Calculated properties

r2SCAN + T-matrix and Boltzmann transport run on 3C-SiC (space group F-43m), In dopant on a Si site (In_Si), N_defect = 1e20 cm^-3, charge state -1, free-carrier scattering omitted (remark: this method missed its lab check on dopants that give free carriers) finished: mean rate of pure mass-difference scattering of phonons by defects at 2 THz = 0.80 ns⁻¹, mean rate of pure mass-difference scattering of phonons by defects at 3 THz = 6.3 ns⁻¹, mean rate of pure mass-difference scattering of phonons by defects at 4 THz = 44 ns⁻¹, mean rate of pure mass-difference scattering of phonons by defects at 6 THz = 340 ns⁻¹, mean rate of pure mass-difference scattering of phonons by defects at 8 THz = 84 ns⁻¹, mean rate of pure mass-difference scattering of phonons by defects at 12 THz = 58 ns⁻¹
r2SCAN + T-matrix and Boltzmann transport run on wurtzite AlN, Ag dopant on an Al site (Ag_Al), N_defect = 1e20 cm^-3, charge state -2, free-carrier scattering omitted (remark: this method missed its lab check on dopants that give free carriers) finished: mean rate of pure mass-difference scattering of phonons by defects at 2 THz = 1.4 ns⁻¹, mean rate of pure mass-difference scattering of phonons by defects at 3 THz = 11 ns⁻¹, mean rate of pure mass-difference scattering of phonons by defects at 4 THz = 90 ns⁻¹, mean rate of pure mass-difference scattering of phonons by defects at 6 THz = 170 ns⁻¹, mean rate of pure mass-difference scattering of phonons by defects at 8 THz = 59 ns⁻¹, mean rate of pure mass-difference scattering of phonons by defects at 12 THz = 67 ns⁻¹
HSE06 (partly with r2SCAN force constants) + T-matrix and Boltzmann transport run on β-Si3N4, Ge dopant on a Si site (Ge_Si), charge state -2, off-site Ge (interstitial–vacancy-like), free-carrier scattering neglected, defect concentration 1×10²⁰ cm⁻³ (remark: the same calculation in r2SCAN missed its lab check on dopants that give free carriers; this method makes the pure crystal's conductivity far too high) finished: mean rate of pure mass-difference scattering of phonons by defects at 2 THz = 0.37 ns⁻¹, mean rate of pure mass-difference scattering of phonons by defects at 3 THz = 3.0 ns⁻¹, mean rate of pure mass-difference scattering of phonons by defects at 4 THz = 9.1 ns⁻¹, mean rate of pure mass-difference scattering of phonons by defects at 6 THz = 85 ns⁻¹, mean rate of pure mass-difference scattering of phonons by defects at 8 THz = 75 ns⁻¹, mean rate of pure mass-difference scattering of phonons by defects at 12 THz = 50 ns⁻¹
PBEsol (partly with r2SCAN force constants) + T-matrix and Boltzmann transport run on ZnInGaO4 (space group R3m), Cr dopant on a Ga site (Cr_Ga), ordered configuration, +1 charge state, 2 unpaired spins, carrier scattering excluded, defect density 1e20 cm⁻³ (remark: the same calculation in r2SCAN missed its lab check on dopants that give free carriers; leaves out scattering by the defect's spin or reorientation; the real, disordered material conducts heat much less well) finished: mean rate of pure mass-difference scattering of phonons by defects at 0.5 THz = 0.00040 ns⁻¹, mean rate of pure mass-difference scattering of phonons by defects at 1 THz = 0.0061 ns⁻¹, mean rate of pure mass-difference scattering of phonons by defects at 1.5 THz = 0.032 ns⁻¹, mean rate of pure mass-difference scattering of phonons by defects at 2 THz = 0.094 ns⁻¹, mean rate of pure mass-difference scattering of phonons by defects at 3 THz = 0.22 ns⁻¹, mean rate of pure mass-difference scattering of phonons by defects at 4 THz = 1.3 ns⁻¹
HSE06 (partly with r2SCAN force constants) + T-matrix and Boltzmann transport run on α-Al2O3 (space group R-3c), Ru on Al's site, charge -1, no free-carrier scattering, 1e20 defects/cm³ (remark: the same calculation in r2SCAN missed its lab check on dopants that give free carriers) finished: mean rate of pure mass-difference scattering of phonons by defects at 2 THz = 0.72 ns⁻¹, mean rate of pure mass-difference scattering of phonons by defects at 3 THz = 5.7 ns⁻¹, mean rate of pure mass-difference scattering of phonons by defects at 4 THz = 41 ns⁻¹, mean rate of pure mass-difference scattering of phonons by defects at 6 THz = 180 ns⁻¹, mean rate of pure mass-difference scattering of phonons by defects at 8 THz = 79 ns⁻¹, mean rate of pure mass-difference scattering of phonons by defects at 12 THz = 41 ns⁻¹
PBEsol (partly with r2SCAN force constants) + T-matrix and Boltzmann transport run on zincblende GaP, La dopant on a Ga site (La_Ga), defect conc. 1E20/cm³, charge 0 (remark: the same calculation in r2SCAN missed its lab check; from a small supercell, whose images affect the defect strongly; rough, as an atom is too loosely held to be harmonic) finished: mean rate of pure mass-difference scattering of phonons by defects at 0.5 THz = 0.011 ns⁻¹, mean rate of pure mass-difference scattering of phonons by defects at 1 THz = 0.25 ns⁻¹, mean rate of pure mass-difference scattering of phonons by defects at 1.5 THz = 2.4 ns⁻¹, mean rate of pure mass-difference scattering of phonons by defects at 2 THz = 31 ns⁻¹, mean rate of pure mass-difference scattering of phonons by defects at 3 THz = 24 ns⁻¹
PBEsol (partly with r2SCAN force constants) + T-matrix and Boltzmann transport run on wurtzite ZnO (space group P63mc), Sc on Zn's site, charge +1, no free-carrier scattering, 1e20 defects/cm³ (remark: the same calculation in r2SCAN missed its lab check on dopants that give free carriers; the longest shear waves are probably too slow) finished: mean rate of pure mass-difference scattering of phonons by defects at 0.5 THz = 0.0012 ns⁻¹, mean rate of pure mass-difference scattering of phonons by defects at 1 THz = 0.018 ns⁻¹
PBEsol (partly with r2SCAN force constants) + T-matrix and Boltzmann transport run on cubic AlP, Cl dopant on a P site (Cl_P), N_defect = 1e20 cm^-3, charge state +2, free-carrier scattering omitted (remark: the same calculation in r2SCAN missed its lab check on dopants that give free carriers) finished: mean rate of pure mass-difference scattering of phonons by defects at 1 THz = 0.0012 ns⁻¹, mean rate of pure mass-difference scattering of phonons by defects at 1.5 THz = 0.0067 ns⁻¹, mean rate of pure mass-difference scattering of phonons by defects at 2 THz = 0.026 ns⁻¹, mean rate of pure mass-difference scattering of phonons by defects at 3 THz = 0.31 ns⁻¹, mean rate of pure mass-difference scattering of phonons by defects at 4 THz = 1.1 ns⁻¹, mean rate of pure mass-difference scattering of phonons by defects at 6 THz = 0.90 ns⁻¹
r2SCAN + T-matrix and Boltzmann transport run on diamond cubic Si (space group Fd-3m), Hf on Si's site, neutral, Hf relaxed off the site, 1e20 defects/cm³ (remark: this method missed its lab check) finished: mean rate of pure mass-difference scattering of phonons by defects at 1 THz = 1.0 ns⁻¹, mean rate of pure mass-difference scattering of phonons by defects at 1.5 THz = 8.6 ns⁻¹, mean rate of pure mass-difference scattering of phonons by defects at 2 THz = 81 ns⁻¹, mean rate of pure mass-difference scattering of phonons by defects at 3 THz = 190 ns⁻¹, mean rate of pure mass-difference scattering of phonons by defects at 4 THz = 79 ns⁻¹, mean rate of pure mass-difference scattering of phonons by defects at 6 THz = 72 ns⁻¹
r2SCAN + T-matrix and Boltzmann transport run on MgO (space group Fm-3m), Ge on Mg's site, charge +2, no free-carrier scattering, 1e20 defects/cm³ (remark: this method missed its lab check on dopants that give free carriers) finished: mean rate of pure mass-difference scattering of phonons by defects at 2 THz = 0.45 ns⁻¹, mean rate of pure mass-difference scattering of phonons by defects at 3 THz = 3.5 ns⁻¹, mean rate of pure mass-difference scattering of phonons by defects at 4 THz = 24 ns⁻¹, mean rate of pure mass-difference scattering of phonons by defects at 6 THz = 170 ns⁻¹, mean rate of pure mass-difference scattering of phonons by defects at 8 THz = 35 ns⁻¹, mean rate of pure mass-difference scattering of phonons by defects at 12 THz = 19 ns⁻¹
r2SCAN + T-matrix and Boltzmann transport run on diamond-cubic Ge (space group Fd-3m), Te on Ge's site, charge +2, no free-carrier scattering, 1e20 defects/cm³ (remark: this method missed its lab check on dopants that give free carriers) finished: mean rate of pure mass-difference scattering of phonons by defects at 0.5 THz = 0.0065 ns⁻¹, mean rate of pure mass-difference scattering of phonons by defects at 1 THz = 0.13 ns⁻¹, mean rate of pure mass-difference scattering of phonons by defects at 1.5 THz = 1.2 ns⁻¹, mean rate of pure mass-difference scattering of phonons by defects at 2 THz = 13 ns⁻¹, mean rate of pure mass-difference scattering of phonons by defects at 3 THz = 10 ns⁻¹, mean rate of pure mass-difference scattering of phonons by defects at 4 THz = 3.6 ns⁻¹
r2SCAN + T-matrix and Boltzmann transport run on C (space group Fd-3m), As on C's site, charge +1, no free-carrier scattering, 1e20 defects/cm³ (remark: this method missed its lab check on dopants that give free carriers) finished: mean rate of pure mass-difference scattering of phonons by defects at 4 THz = 1.6 ns⁻¹, mean rate of pure mass-difference scattering of phonons by defects at 6 THz = 15 ns⁻¹, mean rate of pure mass-difference scattering of phonons by defects at 8 THz = 150 ns⁻¹, mean rate of pure mass-difference scattering of phonons by defects at 12 THz = 220 ns⁻¹, mean rate of pure mass-difference scattering of phonons by defects at 16 THz = 73 ns⁻¹, mean rate of pure mass-difference scattering of phonons by defects at 24 THz = 75 ns⁻¹
HSE06 (partly with r2SCAN force constants) + T-matrix and Boltzmann transport run on zincblende GaAs, Fe dopant on a Ga site (Fe_Ga), 1×10^20 uncharged defects per cm³, each with 5 unpaired electrons (remark: the same calculation in r2SCAN missed its lab check; leaves out scattering by the defect's spin or reorientation; the change in the bonds probably reaches beyond the atoms calculated) finished: mean rate of pure mass-difference scattering of phonons by defects at 0.5 THz = 0.00041 ns⁻¹, mean rate of pure mass-difference scattering of phonons by defects at 1 THz = 0.0079 ns⁻¹, mean rate of pure mass-difference scattering of phonons by defects at 1.5 THz = 0.057 ns⁻¹, mean rate of pure mass-difference scattering of phonons by defects at 2 THz = 0.43 ns⁻¹, mean rate of pure mass-difference scattering of phonons by defects at 3 THz = 2.1 ns⁻¹, mean rate of pure mass-difference scattering of phonons by defects at 4 THz = 0.32 ns⁻¹
r2SCAN + T-matrix and Boltzmann transport run on zincblende InP, Co dopant on an In site (Co_In), charge state -1, 3 unpaired electrons, free-carrier scattering neglected, defect concentration 1 × 10²⁰ cm⁻³ (remark: this method missed its lab check on dopants that give free carriers; leaves out scattering by the defect's spin or reorientation) finished: mean rate of pure mass-difference scattering of phonons by defects at 0.5 THz = 0.012 ns⁻¹, mean rate of pure mass-difference scattering of phonons by defects at 1 THz = 0.24 ns⁻¹, mean rate of pure mass-difference scattering of phonons by defects at 1.5 THz = 1.9 ns⁻¹, mean rate of pure mass-difference scattering of phonons by defects at 2 THz = 12 ns⁻¹, mean rate of pure mass-difference scattering of phonons by defects at 3 THz = 65 ns⁻¹
HSE06 (partly with r2SCAN force constants) + T-matrix and Boltzmann transport run on zincblende BP (space group F-43m), Mo dopant on a B site (Mo_B), charge state +1, 2 unpaired electrons, free-carrier scattering neglected, defect concentration 1 × 10²⁰ cm⁻³ (remark: the same calculation in r2SCAN missed its lab check on dopants that give free carriers; leaves out scattering by the defect's spin or reorientation; from a small supercell, whose images affect the defect strongly) finished: mean rate of pure mass-difference scattering of phonons by defects at 1.5 THz = 0.29 ns⁻¹, mean rate of pure mass-difference scattering of phonons by defects at 2 THz = 1.1 ns⁻¹, mean rate of pure mass-difference scattering of phonons by defects at 3 THz = 9.2 ns⁻¹, mean rate of pure mass-difference scattering of phonons by defects at 4 THz = 79 ns⁻¹, mean rate of pure mass-difference scattering of phonons by defects at 6 THz = 180 ns⁻¹, mean rate of pure mass-difference scattering of phonons by defects at 8 THz = 80 ns⁻¹
r2SCAN + T-matrix and Boltzmann transport run on c-BN, Ni dopant on a B site (Ni_B), 1×10^20 uncharged defects per cm³, each with 3 unpaired electrons (remark: this method missed its lab check; leaves out scattering by the defect's spin or reorientation) finished: mean rate of pure mass-difference scattering of phonons by defects at 3 THz = 0.39 ns⁻¹, mean rate of pure mass-difference scattering of phonons by defects at 4 THz = 1.5 ns⁻¹, mean rate of pure mass-difference scattering of phonons by defects at 6 THz = 14 ns⁻¹, mean rate of pure mass-difference scattering of phonons by defects at 8 THz = 150 ns⁻¹, mean rate of pure mass-difference scattering of phonons by defects at 12 THz = 140 ns⁻¹, mean rate of pure mass-difference scattering of phonons by defects at 16 THz = 68 ns⁻¹